First-principles data

| Formula | Space group | Case | Theory | Remark | Result |
|---|---|---|---|---|---|
| LiCrGe<sub>2</sub>O<sub>6</sub> | No. 15 | - | HSE12 | - | magnetization M 0.30 μB per atom |
| (100)-oriented RbNa<sub>2</sub>SbO<sub>4</sub> surface | No. 121 | film 5.9 angstroms in thickness | HSE12s | - | electron affinity (EA) 2.50 eV |
| Zr<sub>4</sub>C<sub>2</sub>O | No. 12 | - | mBEEF | - | DOS within ~0.2 eV of E<sub>F</sub> 0.340 states/eV per atom |
| sodium platinum sulfide Na<sub>2</sub>PtS<sub>2</sub> | No. 71 | (010) slab, film 9.9 angstroms in thickness | LDA | doubtful: it includes the strain energy of another functional's geometry | γ<sub>surf</sub> 0.56 J m⁻² |